{"formula": "F3 Pd1 Tl1", "sg": "Pm-3m", "case": "neutral antisite Tl on the Pd sublattice (Tl(Pd)), 40-atom cell", "xc": "mTASK", "DOS within ~0.4 eV of E_F [states/eV per atom]": 0.199}
{"formula": "Pt1 Se1 Te1", "sg": "P2_1/m", "case": "neutral Pt-site vacancy (V(Pt)), 24-atom cell", "xc": "MVS", "DOS within ~0.4 eV of E_F [states/eV per atom]": 0.271}
{"formula": "Ti4CuAl", "sg": "P4/mmm", "xc": "LDA", "DOS within ~0.4 eV of E_F [states/eV per atom]": 0.950}
{"formula": "Rh2AgSi", "sg": "P4/mmm", "xc": "optB86b-vdW", "DOS within ~0.4 eV of E_F [states/eV per atom]": 0.493}
{"formula": "Al1 C2 Ti3", "sg": "P6_3/mmc", "xc": "optB88-vdW", "DOS within ~0.4 eV of E_F [states/eV per atom]": 0.330}
{"formula": "Ag1 In1 Pd2 Sc4", "sg": "R-3m", "case": "neutral H interstitial (H(i)), 32-atom cell", "xc": "r2SCAN", "DOS within ~0.4 eV of E_F [states/eV per atom]": 0.680}
{"formula": "alpha-TiCr2", "xc": "LDA", "DOS within ~0.4 eV of E_F [states/eV per atom]": 0.655}
{"formula": "Ni2 Si3 W1", "sg": "Pmc2_1", "xc": "WC", "DOS within ~0.4 eV of E_F [states/eV per atom]": 0.257}
{"formula": "Ir3 Mo2 Rh3", "sg": "P-6m2", "case": "Pt substitutional on Ir (Pt(Ir)), 1 in 9", "xc": "r²SCAN+rVV10", "DOS within ~0.4 eV of E_F [states/eV per atom]": 0.733}
{"formula": "Bi2 Pd4 Sb2 Sr3", "sg": "P-3m1", "xc": "HSE06", "DOS within ~0.4 eV of E_F [states/eV per atom]": 0.264}
{"formula": "In3 Se4", "sg": "R-3m", "case": "P substitutional on Se (P(Se)) (3-fold site), 1 in 16", "xc": "SG4", "DOS within ~0.4 eV of E_F [states/eV per atom]": 0.142}
{"formula": "Bi1 La1 Te1 Y1", "sg": "R3m", "case": "P substitutional on Te (P(Te)), 1 in 7", "xc": "HSE06", "DOS within ~0.4 eV of E_F [states/eV per atom]": 0.342}
{"formula": "Pt2B", "sg": "P63/mmc", "case": "Hf substituting for Pt, 25% Hf", "xc": "BEEF-vdW", "DOS within ~0.4 eV of E_F [states/eV per atom]": 0.599}
{"formula": "Ge1 Ni2 P1 Y1", "sg": "I4mm", "xc": "HSE06", "DOS within ~0.4 eV of E_F [states/eV per atom]": 0.326}
{"formula": "La1 Se8 Zr4", "sg": "R-3m", "case": "Hf substitutional on Zr (Hf(Zr)) (site 2 of 2), 1 in 16", "xc": "r2SCAN", "DOS within ~0.4 eV of E_F [states/eV per atom]": 0.387}
{"formula": "ZrCo4Cu", "sg": "F-43m", "xc": "PBEsol", "DOS within ~0.4 eV of E_F [states/eV per atom]": 1.225, "spin polarization around the Fermi energy [%]": -55.67, "max. atomic spin moment m_s [Bohr magnetons]": 1.146}
{"formula": "Al1 Ca1 Cu1", "sg": "P31m", "case": "Ga substitutional on Al (Ga(Al)), 1 in 9", "xc": "WC", "DOS within ~0.4 eV of E_F [states/eV per atom]": 0.535}
{"formula": "Ge1 Te3 Ti1", "case": "P substitutional on Te (P(Te)) in a sheet, 1 in 24", "xc": "PBEsol", "DOS within ~0.4 eV of E_F [states/eV per atom]": 0.591}
{"formula": "Al3 Pt1 Y4", "sg": "Pmm2", "xc": "r2SCAN", "DOS within ~0.4 eV of E_F [states/eV per atom]": 0.765}
{"formula": "Al6 La2 Zn3", "sg": "P31m", "xc": "r²SCAN+SOC", "DOS within ~0.4 eV of E_F [states/eV per atom]": 0.270}
{"formula": "majindeite (Mg2Mo3O8)", "case": "Bi substitutional on Mo (Bi(Mo)), 1 in 6", "xc": "PBEsol", "DOS within ~0.4 eV of E_F [states/eV per atom]": 0.220}
{"formula": "Fe1 Nb8 S9", "sg": "R3m", "case": "far pair", "xc": "PBEsol", "DOS within ~0.4 eV of E_F [states/eV per atom]": 0.568, "spin polarization around the Fermi energy [%]": -6.96, "net magnetic moment of the simulation cell (spin only) [Bohr magnetons]": 2.905, "max. atomic spin moment m_s [Bohr magnetons]": 2.652}
{"formula": "Al2 Ni4 Sc1 Ti1", "sg": "P4/mmm", "case": "Cd substitutional on Al (Cd(Al)) (14-fold site), 1 in 8", "xc": "HSE06", "DOS within ~0.4 eV of E_F [states/eV per atom]": 0.450}
{"formula": "Au3 Ni1", "sg": "C2/m", "case": "Pd substitutional on Ni (Pd(Ni)), 1 in 8", "xc": "HSE12s", "DOS within ~0.4 eV of E_F [states/eV per atom]": 0.308}
{"formula": "In3 S4", "sg": "I4_1/amd", "case": "Pb substitutional on In (Pb(In)) (6-fold site), 1 in 12", "xc": "PBEsol", "DOS within ~0.4 eV of E_F [states/eV per atom]": 0.253}
{"formula": "Ag2 Sb1 Sn1", "sg": "P2_1/m", "case": "neutral Sn-site vacancy (V(Sn)), 32-atom cell", "xc": "OFR2", "DOS within ~0.4 eV of E_F [states/eV per atom]": 0.377}
{"formula": "O7 W1 Y3", "sg": "C222_1", "case": "S substitutional on O (S(O)) (site 2 of 5), 1 in 28", "xc": "BEEF-vdW", "DOS within ~0.4 eV of E_F [states/eV per atom]": 0.069}
{"formula": "ordered Ta0.5Nb1.5CN", "sg": "P-6m2", "case": "neutral C interstitial (C(i)), 32-atom cell", "xc": "rev-vdW-DF2", "DOS within ~0.4 eV of E_F [states/eV per atom]": 0.316}
{"formula": "Ca1 Zn1", "sg": "P6_3/mmc", "xc": "HSE06", "DOS within ~0.4 eV of E_F [states/eV per atom]": 0.638}
{"formula": "9R-BaRuO3", "sg": "R-3m", "case": "Sb substituting for Ru (site 1 of 2), 1 in 6", "xc": "LDA", "DOS within ~0.4 eV of E_F [states/eV per atom]": 0.526}
{"formula": "Au2 Cu1 Ga1 Sc4", "sg": "R-3m", "case": "Sn substitutional on Ga (Sn(Ga)), 1 in 4", "xc": "PBEsol", "DOS within ~0.4 eV of E_F [states/eV per atom]": 0.827}
{"formula": "Sc2SbTe", "sg": "R-3m", "xc": "mBEEF", "DOS within ~0.4 eV of E_F [states/eV per atom]": 0.532}